Simulation summary

Crystal, Case, Theory, Remark, Result
bare Ru(0001) slab, "reaction C3H7O* → C3H6 + O* + H* at a full inhibitor layer of isopropanol (bound by iPrOH → C3H7O* + ½ H2; 3.8 per nm²), supercell area of 1.57 nm²", transition-state theory on optB88-vdW//r²SCAN+rVV10, "r2SCAN+rVV10 missed its lab check on layers' densities and losses; other bonds change too; the loss may only thin the layer; the product can fall back, so it assumes a further step that takes 1 s; the products may lie far above their lowest places; the saddle may be that of another motion; with estimated vibrations", "log10 of the net rate per site in s⁻¹, ignoring competing reactions (150 °C) 1.8; log10 of the net rate per site in s⁻¹, ignoring competing reactions (250 °C) 1.9; log10 of the net rate per site in s⁻¹, ignoring competing reactions (350 °C) 1.5; log10 of the net rate per site in s⁻¹, ignoring competing reactions (450 °C) 1.3"
hydroxylated monoclinic ZrO2(-111) with 4.5 bridging OH nm⁻², "reaction O-H* + Hf(NMe2)4 → O-Hf(NMe2)3* + HNMe2 (Hf(NMe2)4 = tetrakis(dimethylamido)hafnium) at a full inhibitor layer of bis(dimethylamino)dimethylsilane (bound by SiMe2(NMe2)2 + H* → SiC4H12N* + C2H7N; 2.3 per nm²), less one molecule per cell,, 1.33 nm² supercell, gas pressure 10 Pa", transition-state theory on ωB97M-V//r²SCAN+rVV10, not checked against measurements; with estimated vibrations, "log10 of the net rate per site in s⁻¹, ignoring competing reactions (150 °C) 4.1; log10 of the net rate per site in s⁻¹, ignoring competing reactions (250 °C) 4.1; log10 of the net rate per site in s⁻¹, ignoring competing reactions (350 °C) 4.0"
amorphous HfO2 with 6.7 OH per nm², "reaction Mo(CO)6 → Mo(CO)5* + CO, 1.19 nm² cell, gas at 10 Pa", transition-state theory on HSE06-D3(BJ)//r²SCAN+rVV10, r2SCAN+rVV10 missed its lab check on sticking probabilities; one patch of a glass that a learned potential made, "log10 of the net rate per site in s⁻¹, ignoring competing reactions (150 °C) -3.9; log10 of the net rate per site in s⁻¹, ignoring competing reactions (250 °C) -3.2; log10 of the net rate per site in s⁻¹, ignoring competing reactions (350 °C) -2.7; log10 of the net rate per site in s⁻¹, ignoring competing reactions (450 °C) -2.3"
bare Cu(111) slab, "reaction [C6H4N3]* + Ru(tmm)(CO)3 → [C6H4N3]Ru(tmm)(CO)2* + CO (Ru(tmm)(CO)3 = tricarbonyl(trimethylenemethane)ruthenium) at a full inhibitor layer of benzotriazole (bound by benzotriazole → C6H4N3* + ½ H2; 4.7 per nm²), less one molecule per cell,, 1.48 nm² supercell, gas pressure 10 Pa", transition-state theory on r²SCAN+rVV10, not checked against measurements; with estimated vibrations, "log10 of the net rate per site in s⁻¹, ignoring competing reactions (150 °C) -17.3; log10 of the net rate per site in s⁻¹, ignoring competing reactions (250 °C) -14.2; log10 of the net rate per site in s⁻¹, ignoring competing reactions (350 °C) -12.0"
amorphous Si3N4 with 4.3 NH2 and 4.3 NH per nm², "reaction [C5H7O2]* + MoO2Cl2 → Cl* + [C5H7O2]MoO2Cl at a full inhibitor layer of acetylacetone (enol) (bound by Hacac + NH2* → C5H7O2* + NH3; 3.4 per nm²), less one molecule per cell,, 1.16 nm² cell, gas at 10 Pa", transition-state theory on r²SCAN+rVV10, not checked against measurements; its edge-sharing tetrahedra may be unusually reactive; one patch of a glass that a learned potential made; the slab has a lower form; with estimated vibrations, "log10 of the net rate per site in s⁻¹, ignoring competing reactions (250 °C) -17.8; log10 of the net rate per site in s⁻¹, ignoring competing reactions (400 °C) -14.2; log10 of the net rate per site in s⁻¹, ignoring competing reactions (550 °C) -11.8"
methylated amorphous SiO2 with 2.8 × 10¹⁴ Si-CH3/cm² and 1.4 × 10¹⁴ OH/cm² (SiOCH model), "reaction Mo(cht)(CO)3 → Mo(cht)(CO)2* + CO (Mo(cht)(CO)3 = tricarbonyl(cycloheptatriene)molybdenum), 1.45 nm² supercell, gas pressure 10 Pa", transition-state theory on r²SCAN+rVV10, this method missed its lab check on sticking probabilities; one patch of a glass that a learned potential made; the slab may have a lower form; with estimated vibrations, "log10 of the net rate per site in s⁻¹, ignoring competing reactions (150 °C) -13.1; log10 of the net rate per site in s⁻¹, ignoring competing reactions (250 °C) -10.9; log10 of the net rate per site in s⁻¹, ignoring competing reactions (350 °C) -9.3; log10 of the net rate per site in s⁻¹, ignoring competing reactions (450 °C) -8.2"
bare W(110) slab, "reaction Si(OH)(OtBu)3 → Si(OH)(OtBu)2* + OtBu* (Si(OH)(OtBu)3 = tris(tert-butoxy)(hydroxy)silane), 1.13 nm² supercell, gas pressure 10 Pa", transition-state theory on rev-vdW-DF2//r²SCAN+rVV10, this method missed its lab check on sticking probabilities; crowded by its periodic images; the adsorbed molecule has a nearly broken bond; with estimated vibrations, "log10 of the net rate per site in s⁻¹, ignoring competing reactions (150 °C) 4.2; log10 of the net rate per site in s⁻¹, ignoring competing reactions (250 °C) 4.2; log10 of the net rate per site in s⁻¹, ignoring competing reactions (350 °C) 4.1; log10 of the net rate per site in s⁻¹, ignoring competing reactions (450 °C) 3.2"
a-MoO3 surface (4.1 OH nm⁻²) representing the native oxide of molybdenum, "reaction hexyne → C6H10* (in which its C bonds to the surface's O; hexyne = 3-hexyne), 1.46 nm² supercell, gas pressure 10 Pa", transition-state theory on optB88-vdW//r²SCAN+rVV10, r2SCAN+rVV10 missed its lab check on sticking probabilities; one patch of a glass that a learned potential made; the path was followed in a higher electronic state; with estimated vibrations, "log10 of the net rate per site in s⁻¹, ignoring competing reactions (150 °C) -4.8; log10 of the net rate per site in s⁻¹, ignoring competing reactions (250 °C) -4.1; log10 of the net rate per site in s⁻¹, ignoring competing reactions (350 °C) -3.5; log10 of the net rate per site in s⁻¹, ignoring competing reactions (450 °C) -3.7"
amorphous Al2O3 surface bearing 7.2 OH groups per nm², "reaction Hf(NEtMe)4 → HfC12H32N4(H)* (in which the surface's O-H bond parts, with what it took from the surface in brackets; Hf(NEtMe)4 = tetrakis(ethylmethylamido)hafnium), 2.22 nm² supercell, gas pressure 10 Pa", transition-state theory on r²SCAN+rVV10, "this method missed its lab check on sticking probabilities; includes a surface proton's move; no saddle was found; one patch of a glass that a learned potential made; the product can fall back, so it assumes a further step that takes 1 s; the slab has a lower form", "log10 of the net rate per site in s⁻¹, ignoring competing reactions (150 °C) 4.1; log10 of the net rate per site in s⁻¹, ignoring competing reactions (250 °C) 3.9; log10 of the net rate per site in s⁻¹, ignoring competing reactions (350 °C) 0.8; log10 of the net rate per site in s⁻¹, ignoring competing reactions (450 °C) -1.7"
"amorphous Si2N2O surface model with NH2, OH and NH groups at respective areal densities of 1.7, 3.4 and 3.4 nm⁻²", "reaction O-H* + SiH3Cl → O-SiH3* + HCl, 1.18 nm² supercell, gas pressure 10 Pa", transition-state theory on r²SCAN+rVV10, this method missed its lab check on sticking probabilities; its edge-sharing tetrahedra may be unusually reactive; one patch of a glass that a learned potential made; the slab has a lower form; with estimated vibrations, "log10 of the net rate per site in s⁻¹, ignoring competing reactions (150 °C) -3.2; log10 of the net rate per site in s⁻¹, ignoring competing reactions (250 °C) -2.5; log10 of the net rate per site in s⁻¹, ignoring competing reactions (350 °C) -2.1; log10 of the net rate per site in s⁻¹, ignoring competing reactions (450 °C) -1.7"
amorphous Ta2O5 surface bearing 4.7 OH groups per nm², "reaction C5H7O2* + H2O → Hacac + OH* at a full inhibitor layer of acetylacetone (enol) (bound by Hacac + OH* → C5H7O2* + H2O; 3.1 per nm²), 1.27 nm² supercell, gas pressure 10 Pa", transition-state theory on r²SCAN+rVV10, this method missed its lab check on layers' densities and losses; one patch of a glass that a learned potential made; the loss may only thin the layer; the slab has a lower form; the top comes before the co-reactant splits; with estimated vibrations, "log10 of the net rate per site in s⁻¹, ignoring competing reactions (150 °C) -3.9; log10 of the net rate per site in s⁻¹, ignoring competing reactions (250 °C) -1.7; log10 of the net rate per site in s⁻¹, ignoring competing reactions (350 °C) -0.2; log10 of the net rate per site in s⁻¹, ignoring competing reactions (450 °C) 0.7"
bare Co(0001) slab, "reaction [C5H7O2]* + CoCp2 → C5H5* + [C5H7O2]Co(C5H5)* (CoCp2 = bis(cyclopentadienyl)cobalt) at a full inhibitor layer of acetylacetone (enol) (bound by Hacac → C5H7O2* + ½ H2; 2.7 per nm²), 1.47 nm² supercell, gas pressure 10 Pa", transition-state theory on optB88-vdW//r²SCAN+rVV10, "not checked against measurements; a structure isn't fully relaxed; from a constrained structure, not a true saddle; the final products' energy is unknown; with estimated vibrations", "log10 of the net rate per site in s⁻¹, ignoring competing reactions (150 °C) -35.2; log10 of the net rate per site in s⁻¹, ignoring competing reactions (250 °C) -28.7; log10 of the net rate per site in s⁻¹, ignoring competing reactions (350 °C) -24.3"
clean (100) surface of TiN, "reaction [C4H9O3P]H* + RuCp2 → [C4H9O3P]Ru(C5H5)* + CpH (RuCp2 = bis(cyclopentadienyl)ruthenium) at a full inhibitor layer of butylphosphonic acid (bound by BuPO3H2 → PC4H10O3* + ½ H2; 5.6 per nm²), 1.78 nm² supercell, gas pressure 10 Pa", transition-state theory on r²SCAN+rVV10, "not checked against measurements; from a constrained structure, not a true saddle; its electronic state is in doubt; the final products' energy is unknown; with estimated vibrations", "log10 of the net rate per site in s⁻¹, ignoring competing reactions (150 °C) -101.7; log10 of the net rate per site in s⁻¹, ignoring competing reactions (250 °C) -82.2; log10 of the net rate per site in s⁻¹, ignoring competing reactions (350 °C) -68.9"
bare Mo(110) slab, "reaction [CHO2]* + MoCl5 → Cl* + [CHO2]MoCl4* at a full inhibitor layer of HCOOH (bound by HCOOH → CHO2* + ½ H2; 7.2 per nm²), 1.54 nm² supercell, gas pressure 10 Pa", transition-state theory on rev-vdW-DF2//r²SCAN+rVV10, "not checked against measurements; each molecule is taken to wait as the bound ion; from a constrained structure, not a true saddle; the adsorbed precursor is ionized, so this holds only at about one per cell; the constraint may raise the top; the product can fall back, so it assumes a further step that takes 1 s; with estimated vibrations", "log10 of the net rate per site in s⁻¹, ignoring competing reactions (250 °C) -8.5; log10 of the net rate per site in s⁻¹, ignoring competing reactions (400 °C) -9.8; log10 of the net rate per site in s⁻¹, ignoring competing reactions (550 °C) -10.5"
amorphous TiO2 surface bearing 4.1 OH groups per nm², "reaction O-H* + Hf(NO3)4 → O-Hf(NO3)3* + HNO3, 1.46 nm² supercell, gas pressure 10 Pa", transition-state theory on HSE06-D3(BJ)//r²SCAN+rVV10, r2SCAN+rVV10 missed its lab check on sticking probabilities; one patch of a glass that a learned potential made, "log10 of the net rate per site in s⁻¹, ignoring competing reactions (150 °C) 2.7; log10 of the net rate per site in s⁻¹, ignoring competing reactions (250 °C) 4.0; log10 of the net rate per site in s⁻¹, ignoring competing reactions (350 °C) 3.9; log10 of the net rate per site in s⁻¹, ignoring competing reactions (450 °C) 3.4"